r²SCAN gives Al solute atom at the Σ3 (112) symmetric tilt grain boundary about [1-10] in fcc Rh (1 solute atom per 0.71 nm²) (remark: this method missed its lab check) a segregation energy from a substitutional site in bulk Rh (negative if bound) (most stable site) of -0.09 eV.